Crystal; Space group; Functional; Formation energy from the elements [eV per atom]
FrLi2As; Pmmn; DFT-HSE06; -0.6
Ga6SSeTe4; No. 8; MACE-MPA-0+D3(BJ) (machine-learned potential); -0.4
As3Ga4InN2; No. 160; DFT-r2SCAN; -0.1
CNVZr; No. 166; DFT-PBEsol; -1.1
HfO6Zr5; No. 189; DFT-PBEsol; -2.8
B6Nb2W; No. 166; DFT-r2SCAN; -0.5
CdMgTe4Zn2; No. 160; DFT-PBEsol; -0.5
Hf3MnN; No. 63; DFT-HSE06; -0.4